First-principles data

Compound & Space group & System & Theory & Remark & Electronic density of states near the Fermi level (within about 0.4 eV) [states/eV per atom] \\
\hline
magnesium yttrium cobalt carbide (MgY2CoC) & P4/mmm & Pd_Co center, 25% Pd substitution & vdW-DF3-opt2 & - & 0.656 \\
MgVRu2 intermetallic & P4/mmm & - & HSEsol & - & 0.522 \\
WAl5 intermetallic & P6322 & Na_W center, 1-in-8 replacement & HSE12s & - & 0.206 \\
TiIr2Ga intermetallic & I4/mmm & B_i[0] center, 32-atom supercell & r2SCAN-L & - & 0.292 \\
cubic perovskite BaNbO3 & - & Ca_Ba center, 1-in-8 replacement & r²SCAN & doubtful & 0.288 \\
NbMo11Al4 intermetallic & I-42m & Nb_Al[0] center, 32-atom supercell & HSE12s & - & 0.377 \\
titanium phosphide (Ti4P3) & I-43d & N_i[0] center, 28-atom supercell & BLYP & - & 0.688 \\
Sr2Rh3Pt intermetallic & R-3m & Rh_Pt[0] center, 24-atom supercell & r²SCAN & - & 0.910 \\